r²SCAN gives Rb2IrH7 [C2/c, #15] a hole mass (at 14° from c) of 34 m_e and a hole mass (along b) of 50 m_e.

r2SCAN shifted to the HSE06 gap gives ordered Ba0.5Ca0.5Ga2O4 [Imm2, #44] an onset of direct absorption at 1 per μm of 4.98 eV, a computed onset above band gap of 0.05 eV, an onset of direct absorption at 10 per μm of 5.52 eV, a direct absorption at 589 nm of 0.00 per μm and an efficiency of an ideal solar cell 0.5 μm thick by direct absorption of 0.0 %.

r2SCAN+rVV10 predicts that ordered SnI1.75Br0.25 [P3m1, #156] has a computed least direct gap with spin-orbit coupling of 1.64 eV.

r2SCAN+rVV10 predicts that ordered Cs1.5Rb0.5TlI3 [C2/m, #12] has an electrons per atom (filled shells, Tl 6p) of 0.9, an electrons per atom (filled shells, I 5p) of 5.6 and a band centre from the valence band top (filled shells, I 5p) of -0.90 eV.

r2SCAN+U predicts that RbPuCl6 [P-31c, #163] has a computed least direct gap of 1.53 eV and a computed band gap with spin-orbit coupling of 1.44 eV.

r2SCAN shifted to the HSE06 gap gives Lu6NpO12 [R-3, #148] a refractive index at 589 nm (across c) of 2.10 and a refractive index at 589 nm (along c) of 2.05.

r²SCAN predicts that Li2AgSbBr6 [R3, #146] has a r2SCAN gap without the coupling of 2.65 eV.

r2SCAN+U predicts that CsRa2Ni2F9 [R3m, #160] has an energy of formation of -3.20 eV/atom.

r2SCAN shifted to the HSE06 gap predicts that Pm2TbYN4 [P2/m, #10] has a refractive index at 589 nm (nearly perpendicular to the ab plane) of 2.79, a refractive index at 589 nm (at 5° from a) of 2.81 and a refractive index at 589 nm (along b) of 2.81.

r2SCAN+rVV10 shifted to the HSE06 gap gives C4H5F2NO2 [P21/c, #14] a refractive index at long wavelengths of 1.56, an electronic permittivity of 2.45, a refractive index at 589 nm of 1.58, a birefringence at long wavelengths of 0.078, a birefringence at 589 nm of 0.082 and a Abbe number of 68.

r2SCAN+SOC gives Li3TlMg4F12 [Im-3] a valence spin splitting of 0.00 meV, a valence spin splitting coefficient α of 0.00 eV Å, a conduction spin splitting of 0.00 meV and a conduction spin splitting coefficient α of 0.00 eV Å.

r²SCAN predicts that niobium indium carbide MAX phase has an elastic constant (C11) of 304 GPa, an elastic constant (C12) of 81.1 GPa, an elastic constant (C13) of 118 GPa, an elastic constant (C33) of 286 GPa and an elastic constant (C44) of 111 GPa.

HSE gives C18H16Cl2N4O2S2 [P-1, #2] a computed band gap of 3.39 eV.

r²SCAN predicts that Ba2IrF8 [C2/m, #12] has a field gradient Vzz (Ba) of 13.5 ×10²¹ V/m², a field gradient's asymmetry (Ba) of 0.13, a quadrupole coupling size (Ba) of 77.2 MHz and a highest NQR line (Ba) of 38.7 MHz.

HSE predicts that Pa2N2S [P-3m1] has a sizes of the largest moments within atomic spheres (Pa) of 0.37 μB.

r²SCAN gives Ba2Pd5Ge4 [Cmce, #64] a quadrupole coupling size (Ge) of 38.5 MHz and a highest NQR line (Ge) of 6.39 MHz.

r²SCAN gives Mg2TiIr2 [Cmmm, #65] a volume of 17.2 Å³/atom.

r²SCAN predicts that CuIn2AsS2 [I-4m2, #119] has a colour CIELAB (L*) of 60, a colour CIELAB (a*) of -4, a colour CIELAB (b*) of 0.00 and a colour CIELAB (C*) of 4.

HSE gives RbCuMgTe2 [Cmme, #67] a computed least direct gap of 3.11 eV, a computed band gap with spin-orbit coupling of 2.82 eV and a computed least direct gap with spin-orbit coupling of 2.98 eV.

r²SCAN predicts that TiNiPdPt [I-4m2, #119] has a mean interband ε2 from 800 to 2500 nm of 26.

r2SCAN+U shifted to the HSE06 gap predicts that KVCl2F [P4/mmm, #123] has a refractive index at 589 nm (across c) of 1.72 and a refractive index at 589 nm (along c) of 1.63.

r²SCAN gives Cs3NdAs2O6 [P-3m1, #164] an energy of formation of -2.13 eV/atom.

r²SCAN predicts that Ti4Ga3 [P63/m, #176] has a states at the Fermi level per eV per atom of its element (Ti 3d) of 0.86, a states at the Fermi level per eV per atom of its element (Ga 4s) of 0.009 and a states at the Fermi level per eV per atom of its element (Ga 4p) of 0.14.

r²SCAN gives 119Sn Mössbauer spectroscopy of Mn3Sn(PO4)6 [P1, #1] an isomer shift against CaSnO3 or SnO2 (Sn) of -0.37 mm/s, a quadrupole splitting (Sn) of -0.13 mm/s, a field gradient Vzz (Sn) of 1.35 ×10²¹ V/m² and a field gradient's asymmetry (Sn) of 0.95.